formula  space group  system  functional  averaged surface energy E_surf [J/m2]  mean tensile surface stress τ (in-plane average) [N/m]
CoFeHf4(211) surface  I422  outermost layer Co, subsurface Hf and, on the other side, outermost layer Fe, subsurface Hf  r2SCAN meta-GGA  2.07  1.3
Ni2FeGa  Fm-3m  (100) surface, ending in 2 Ni over FeGa and, on the other side, ending in FeGa over 2 Ni  r2SCAN meta-GGA  2.25  3.3
LaMgFe2Al7  Pbam  (110) surface, ending in Fe over Al and, on the other side, ending in Al over MgFeAl  r2SCAN meta-GGA  1.45  0.8
γ′-Co3Ti(100) surface  -  outermost layer 2 Co, subsurface TiCo and, on the other side, outermost layer TiCo, subsurface 2 Co  r2SCAN meta-GGA  2.45  2.2